First-principles data

* H interstitial (H_i) near the interface, o-Hf$_{0.5}$Zr$_{0.5}$O$_{2}$(100) on a-SiO$_{2}$, 4.0 Å into the orthorhombic Hf0.5Zr0.5O2 from interface 2, bonded to 1 O at charge +1, bonded to 2 Hf + 1 Zr at charge -1: HSE06 (remark: one site in one model) total spin magnetization in charge state -1 0.00 Bohr magnetons, d(H–Zr), shortest bond of the H atom, q = -1 1.985 angstrom, IAO partial charge on H (charge state -1) -0.24 e
* the reaction Ti(C6H6)2* → Ti(C6H6)* + C6H6* on Si-terminated C54-TiSi2(111): RPBE//rev-vdW-DF2 (remark: the saddle is mainly another motion than the bond's breaking) transition-state energy relative to the gas-phase reactant 0.86 eV
* reaction cyclo[C(C)CCHCHCH]* → cyclo[CCCHCHCH]* + C* on Al/Ni-terminated NiAl(110): RPBE//rev-vdW-DF2 (remark: not checked against measurements) reaction energy relative to isolated adsorbed species, without coadsorbate interactions 0.09 eV
* transition state of the gas-phase reaction HfCp2Cl2 + SiF(OH)(OSiH3)2 → Hf(OSiF(OSiH3)2)Cp2Cl + HCl, singlet path; second reactant: a molecular model of a silanol beside a fluoride; surface modeled: silica: ωB97X-D3(BJ) r_H–Cl (forming bond) 1.64 angstrom, H–Cl Mayer bond order (forming bond) 0.44
* amorphous InGaZnO$_{4}$ with a low mass density of 5.53 g cm⁻³, O atom (bonded to 2 In and 1 Ga; 3.99 Å from the defect) at an O vacancy (charge +2; the missing O was bonded to 2 In and 2 Zn; nearest metals In at 2.0 Å, Zn at 2.5 Å, In at 2.6 Å, Zn at 3.1 Å and Zn at 3.3 Å): r2SCAN (remark: such values missed their lab check; a learned potential made the glass; includes a lasting rearrangement of the glass) electric quadrupole coupling constant C_Q of the O-17 nucleus 5.98 MHz, EFG asymmetry parameter η 0.47
* bare TiN(100) surface, reaction Ru(tmm)(CO)3 → Ru(tmm)(CO)2* + CO* (Ru(tmm)(CO)3 = tricarbonyl(trimethylenemethane)ruthenium) at a full inhibitor layer of N,N-dimethylaniline (bound by PhNMe2 → C8H10N* + ½ H2; 2.2 per nm²), less one molecule per cell,, 1.78 nm² surface unit cell, gas-phase pressure of 10 Pa: transition-state theory on optB88-vdW//r2SCAN+rVV10 (remark: not checked against measurements; its electronic state is in doubt; the product can fall back, so it assumes a further step that takes 1 s; with estimated vibrations) base-10 logarithm of the per-site net rate in s⁻¹ at 150 °C, assuming no competing reactions -2.7, base-10 logarithm of the per-site net rate in s⁻¹ at 250 °C, assuming no competing reactions -4.8, base-10 logarithm of the per-site net rate in s⁻¹ at 350 °C, assuming no competing reactions -6.2
* monoclinic zirconia, O-site vacancy neighboring Ge substituting for Zr, charge +2, on the O site with 3 Zr at 2.05 to 2.16 Å, atom: O with 1 Ge at 1.85 Å and 3 Zr at 2.19 to 2.71 Å, 1.8 Å from the defect: r2SCAN net Bader charge on O in the ground state -1.35 e, defect-induced change in the Bader charge on oxygen 0.01 e
* pristine Pt(111), MoCl5 adsorbed on a full inhibitor layer of aniline (bound by aniline → aniline*; 1.8 per nm²), 1.67 nm² surface unit cell, gas-phase pressure of 10 Pa: transition-state theory on r2SCAN+rVV10 (remark: not checked against measurements; with estimated vibrations) common logarithm of the fraction of sites occupied by the intact molecule at equilibrium at 400 °C, disregarding reactions 0.0
* Se adatom on free-standing monolayer 2H-MoTe$_{2}$: r2SCAN+rVV10 (remark: such values missed their lab check) (1-/0) level relative to the valence band maximum 1.37 eV, (1-/0) level's depth below the conduction band minimum -0.20 eV, vacuum-referenced (0/-1) charge transition level -3.71 eV
* the reaction CCHCHCHC* → CHCHCHC* + C* on Ru(10-11): harmonic transition-state theory on rev-vdW-DF2 (remark: this method missed its lab check on barriers) log10 k$_{fwd}$ (s⁻¹) at 200 °C -0.8, log10 k$_{fwd}$ (s⁻¹) at 300 °C 1.7, log10 k$_{fwd}$ (s⁻¹) at 400 °C 3.4, log10 of the site-normalized backward rate constant in s⁻¹ at unit coverages, 300 °C -3.5
* free-standing monolayer WSi2N4: dielectric-dependent range-separated hybrid r2SCAN computed forbidden energy gap 3.26 eV
* hydroxylated monoclinic-phase HfO$_{2}$ ($\bar{1}$11), OH site density 2.3 per nm² terminal plus 2.3 per nm² bridging, reaction O-Hf(NEtMe)3* → O-Hf(NEtMe)(NMeCHMe)* + HNEtMe (hydrogen transfer between ligands; following O-H* + Hf(NEtMe)4 → O-Hf(NEtMe)3* + HNEtMe; the grafted Hf is bonded to two O of the surface), 1.31 nm² surface cell: r2SCAN+rVV10 d(H–N) at the TS (bond formed) 1.34 angstrom, d(Hf–C) at the TS (bond formed) 2.36 angstrom, transition-state interatomic distance of the C–H bond broken in the reaction 1.51 angstrom, transition-state interatomic distance of the Hf–N bond broken in the reaction 2.28 angstrom, minimum possible magnitude of the imaginary frequency at the saddle point 1328 1/cm